{"formula": "amorphous HfO2 surface with an OH density of 6.7 nm⁻²", "case": "tris(cyclopentadienyl)lanthanum adsorbed on a full inhibitor layer of aniline (bound by aniline + OH* → C6H6N* + H2O; 4.2 per nm²), 1.19 nm² supercell", "xc": "r2SCAN+rVV10", "remark": "not checked against measurements; one patch of a glass that a learned potential made", "molecular adsorption energy (negative if bound) [eV]": -0.95}
{"formula": "bare Cu(111)", "case": "triethylaluminium adsorbed on a full inhibitor layer of butanethiol (bound by BuSH → C4H9S* + ½ H2; 6.1 per nm²), 1.48 nm² cell", "xc": "r2SCAN+rVV10", "remark": "not checked against measurements", "molecular adsorption energy (negative if bound) [eV]": -0.49}